Within WC, chalcopyrite magnesium silicon arsenide (No. 122) is found to have a conduction-band effective mass of 0.34 m_e.
Experiment gives SiO2 (amorphous) an electron mass of 0.5 m_e (film, tunnelling effective mass, thermally grown thin oxide, Fowler-Nordheim tunnelling). beta-quartz silica ((0001)-plane biaxial strain: +4.5%) was studied in PBE, where its conduction-band effective mass equals 0.51 m_e.
MgZn5O6 (No. 157) ((0001)-plane biaxial strain: -2.25%) was studied in optB88-vdW, where its conduction-band effective mass equals 0.19 m_e.
Within PBEsol, GaBP2 (P3m1) (remark: doubtful: the gap is so narrow that the bands may be inverted) is found to have a conduction-band effective mass of 0.31 m_e.
Within PBE, GeSi5 (No. 6) (strained +1.2% in shear between [010] and [001]) is found to have a conduction-band effective mass of 0.36 m_e.
Within r²SCAN, Sc2InAl3Mg3O12 (Cm) (+1% biaxial strain in the (001) plane) is found to have a conduction-band effective mass of 0.43 m_e.
ZrSi4C5 (No. 156) was studied in PBEsol, where its conduction-band effective mass equals 0.70 m_e.
Within rSCAN, Pb2ZrSnO6 (No. 99) is found to have a conduction-band effective mass of 0.35 m_e.